Computed values

We ran AM05 on the (010) surface of Pb2SnSe2Te (Imm2) (9.3 Å film) and found that its electron affinity χ is 3.7 eV.